First-principles data

| formula | system | theory | remark | result |
|---|---|---|---|---|
| TiCp2Cl2 adsorbed on α-cristobalite SiO2(101) with 4.9 single silanols per nm² | coverage 0.61 per nm², intact | r2SCAN+rVV10 | - | shortest hydrogen bond (O-H···Cl, from the surface's H to the acceptor) 2.18 Å; largest change in Ti-Cl bond length on adsorption 0.039 Å; largest change in Ti-C bond length on adsorption -0.025 Å |
| adsorbate-free Cu(111) surface | ordered monolayer of the carboxylic acid C13H10O2 (R-COOH → RCOO* + ½ H2, R = biphenyl-4-yl), coverage 3.64 molecules nm⁻², 1 per surface cell | r2SCAN+rVV10 on rev-vdW-DF2 geometries | this kind of calculation missed its lab check; such changes were mostly too negative | change in work function on coating -1.28 eV |
| CH₂NC* → CHNC* + H* on the Sc/Si-terminated ScSi(010) surface (lattice constants c < a < b) | - | RPBE//rev-vdW-DF2 | - | activation barrier from the adsorbed reactant 1.14 eV |
| amorphous indium-gallium oxide (1:1 In:Ga) | O atom (neighbours In at 2.04 Å (which has 6 O), In at 2.14 Å (5 O), In at 2.15 Å (7 O); 3.4 Å from the defect) at an O vacancy (charge 0; the missing O was bonded to 1 In and 2 Ga; nearest metals Ga at 1.4 Å, Ga at 1.6 Å, In at 2.6 Å, In at 3.8 Å and In at 3.9 Å), spectral broadening 1 eV, measured ZnO peak used as the energy calibration standard | r2SCAN with half a core hole | such values missed their lab check; a learned potential made the glass | onset of the O K-edge absorption (where the cross-section reaches 0.25 Mb) 531.12 eV; centroid of the O K-edge absorption (over 528 to 548 eV) 538.52 eV; peak energy of the O K-edge absorption (1st of 4 peaks) 533.4 eV; peak energy of the O K-edge absorption (2nd of 4 peaks) 540.0 eV; peak energy of the O K-edge absorption (3rd of 4 peaks) 543.2 eV; peak energy of the O K-edge absorption (4th of 4 peaks) 546.4 eV |
| Ni on free-standing pristine 1L 1H-WSe₂ under +4% biaxial strain (tensile) | TS for passing through the sheet | r2SCAN+rVV10 | - | deformation energy of the sheet 1.73 eV |
| gas-phase dissociative electron attachment e⁻ + MoCp(NH2) → MoCp + NH2⁻ | - | PBE0-D3(BJ)//ωB97X-D3(BJ) | not checked against measurements | thermochemical threshold energy at 0 K 3.63 eV |
| cation-anion co-doped m-HfO₂ (P21/c), Y on 12.5% of cation sites, F on 6.25% of anion sites | unstressed, disorder represented by a single Hf₂₈Y₄O₆₀F₄ quasirandom cell | r2SCAN+rVV10 | - | mean static permittivity (at fixed strain) 16.5; lowest principal static permittivity (at fixed strain) 14.1; middle principal static permittivity (at fixed strain) 17.3; highest principal static permittivity (at fixed strain) 18.1 |
| MoCl₅ on Ir(111) bearing a (2×2) quarter layer of O at fcc sites | molecular adsorption, coverage 0.98 nm⁻² | vdW-DF2 | not checked against measurements; at best metastable, as a reacted form is lower in r2SCAN+rVV10; a bond of the surface opens | adsorption energy (negative if bound) -2.38 eV |
| hydroxylated monoclinic HfO₂(-111) with 2.3 terminal and 2.3 bridging OH/nm² | reaction O-H* + HfI4 → O-HfI3* + HI (first ligand exchange), lateral cell area of 1.31 nm² | r2SCAN+rVV10 | - | H-I distance at the transition state (a bond that the reaction forms) 1.78 Å; Hf-O distance at the transition state (a bond that the reaction forms) 1.94 Å; O-H distance at the transition state (a bond that the reaction breaks) 1.45 Å; Hf-I distance at the transition state (a bond that the reaction breaks) 3.73 Å; lower bound on the transition state's imaginary frequency 378 cm-1 |
| amorphous mixed oxide of indium, gallium and zinc in the atomic proportions 4:1:1 | In atom (neighbours O at 2.16, 2.18, 2.25, 2.26 and 2.29 Å; nearest metal Ga at 3.03 Å; 1.85 Å from the defect) with the most spin in its sphere at an O vacancy (charge +1; the missing O was bonded to 2 In and 1 Ga; nearest metals In at 1.9 Å, In at 2.0 Å, Ga at 2.8 Å, In at 3.2 Å and In at 4.0 Å) | HSE06 on r2SCAN geometries | not checked against measurements; a learned potential made the glass; it may ionize in a larger cell; this method's Ga and In couplings were 30 to 70% too small in two measured radicals; the isotropic part lacks core polarization; this form is never the stable one in HSE06 | isotropic ¹¹⁵In hyperfine coupling 2510 MHz; principal ¹¹⁵In hyperfine value (smallest in size) 2452 MHz; principal ¹¹⁵In hyperfine value (middle in size) 2458 MHz; principal ¹¹⁵In hyperfine value (largest in size) 2620 MHz |
| two-atom system of uncharged V and La in free space | lowest electronic state found, relative to the separated-atom limit | scalar-relativistic ωB97M-V | not checked against measurements | interaction energy (1.3 Å apart) 38.52 eV; interaction energy (1.4 Å apart) 23.58 eV; interaction energy (1.5 Å apart) 13.89 eV; interaction energy (1.6 Å apart) 7.625 eV; interaction energy (1.8 Å apart) 1.330 eV; interaction energy (2 Å apart) -0.849 eV |
| bare Mo(110) slab | C atom (bonded to 2 H and 2 C; one of 2 alike) of intact adsorbed (benzene)(1,3-cyclohexadiene)ruthenium, adsorbed at an areal density of 0.89/nm² | r2SCAN on r2SCAN+rVV10 geometries | partly dissociated, with a bond stretched by over 18%; the hole is probably overscreened in this small cell; a charge-transfer final state, so the main line may lie higher | Bader charge of C (with the core hole, counting its charge) -1.04 e; adsorbate's gain of Bader electrons with the core hole (which overstates the charge transfer) 0.75 |
| reaction Al(N(CH3)2)2(EtCp)* → Al(N(CH3)2)2* + (EtCp)* on Al/Ir-terminated IrAl(110) | - | harmonic transition-state theory on RPBE//rev-vdW-DF2 | - | log10 of the forward rate constant in s⁻¹ (200 °C) 7.7; log10 of the forward rate constant in s⁻¹ (300 °C) 8.8; log10 of the forward rate constant in s⁻¹ (400 °C) 9.5; log10 of the backward rate constant in s⁻¹ (300 °C, per site at unit coverages) 0.9; log10 of the reaction probability per collision from the gas (300 °C) -4.4 |
| reaction SiH4* + Cl* → SiH3* + HCl* on Si-terminated C54-TiSi2(111) precovered with 7.3 Cl per nm² | lateral cell area: 1.36 nm² | harmonic transition-state theory on optB88-vdW//rev-vdW-DF2 | the same calculation in rev-vdW-DF2 missed its lab check on clean surfaces' barriers; the surface itself rearranges; the layer rearranges into a lower form than its reference; an adsorbed state may be short-lived; the layer has a lower arrangement that the search missed; the layer rearranges into a higher form than its reference, and a lower one may exist; may include a further rebuilding of the surface; a lower path may have been missed | log10 of the forward rate constant in s⁻¹ (200 °C, per site at unit coverages) -5.8; log10 of the forward rate constant in s⁻¹ (300 °C, per site at unit coverages) -3.0; log10 of the forward rate constant in s⁻¹ (400 °C, per site at unit coverages) -1.0; log10 of the backward rate constant in s⁻¹ (300 °C, per site at unit coverages) 2.0 |
| bixbyite In₂O₃ | vacant O site (Va_O), total spin moment of 0 μB in the +2 charge state and 1 μB in the +1 charge state | r²SCAN | one charge would lose its carrier to a band; such energies were too low in their lab check | vertical photoionization energy (electron release from charge +1) 0.40 eV |
| 4H-CSi | substitutional W impurity at the Si site (W_Si), 4H polytype, charge 0, spin 1, on the quasi-cubic site of Si, about C3v symmetry, nucleus: C with 3 Si at 1.87 to 1.88 Å and 1 W at 2.07 Å, 2.07 Å from the atom with the most spin | r2SCAN on HSE06 geometries | - | net spin on the atom (in its Voronoi cell) 0.054 electrons |
| aqueous-phase silicon–nitrogen bond hydrolysis assisted by H₂SO₄ in silicon nitride modeled as the Si(NHSiH₃)₂(OH)-NHSiH₃ cluster | 1 M pre-complexed etchant, +3 explicit H2O, associative route | LC-ωPBE-D3(BJ)/SMD//B3LYP-D4 | this method missed its lab check | Gibbs energy of the third intermediate relative to the separated reactants (adduct, 25 °C) -4.4 kJ/mol; Gibbs energy of the fourth transition state relative to the separated reactants (Si-N breaks, 25 °C) 10.1 kJ/mol; Gibbs energy of the product complex relative to the separated reactants (25 °C) -39.8 kJ/mol |
| EtOH adsorbed on a free monolayer of h-BN | molecular adsorption, coverage 0.74 nm⁻² | RPBE-D3//r2SCAN+rVV10 | not checked against measurements | adsorption energy (negative if bound) -0.29 eV |
| amorphous InGaZnO4 | In atom (neighbours O at 2.05, 2.06, 2.13 and 2.39 Å; H at 1.91 Å; nearest metal Zn at 3.17 Å; 1.86 Å from the defect) at an O vacancy holding one H (charge +1; as H on metal; the missing O was bonded to 3 In and 1 Ga; nearest metals In at 1.9 Å, In at 2.1 Å, Ga at 2.4 Å, In at 2.4 Å and Ga at 3.3 Å) | HSE06 ΔSCF on r2SCAN geometries | not checked against measurements; a learned potential made the glass; includes a lasting rearrangement of the glass; without the cell's charged background, about 0.2 eV higher per unit of positive charge | core-level In 3d binding-energy shift (relative to its element's mean in the defect-free film) 0.25 eV |
| I loss from Ta(NH)I₄* to give Ta(NH)I₃* and I* on the N-terminated (10-11) facet of epsilon-TaN | - | RPBE//rev-vdW-DF2 | a reactant or product has no intact minimum | activation barrier from the adsorbed reactant 0.03 eV |
| two-atom system of uncharged Ag and Ta in free space | lowest state identified, spin-unrestricted SCF | scalar-relativistic r2SCAN | - | net number of unpaired spins (1.5 Å apart) 4; net number of unpaired spins (1.6 Å apart) 4; net number of unpaired spins (1.8 Å apart) 4; net number of unpaired spins (2 Å apart) 4; net number of unpaired spins (2.2 Å apart) 4; net number of unpaired spins (2.4 Å apart) 4 |
| Hf₀.₅Zr₀.₅O₂ in the monoclinic P21/c phase with cation-site fractions of 6.25% Al and 6.25% Y and a compensating O-site vacancy fraction of 3.12% | unstressed, disorder represented by a single Hf₁₄Zr₁₄Al₂Y₂O₆₂ quasirandom cell | HSE06 on r2SCAN+rVV10 geometries | not checked against measurements | energy relative to the polar Pca21 phase -61.2 meV per formula unit |
| an In vacancy with added H near the interface of amorphous HfO2 on amorphous In2O3 | 3.0 Å into the amorphous In2O3 from interface 1 | HSE | one site in one model | net spin moment (charge state +4) 0.00 μB; length of the H atom's shortest bond, to O (charge state +4) 0.963 Å; intrinsic atomic orbital (IAO) charge of the H atom (charge state +4) 0.39 e |
| α-AlF3(01-12) at its fivefold site | reaction Al* + F* + Hhfac(g) → Al(hfac)* + HF(g) at a top Al atom (originally bonded to 5 F), 1.92 nm² cell | RPBE//r2SCAN+rVV10 | not checked against measurements | reaction energy of the ligand's uptake 0.42 eV |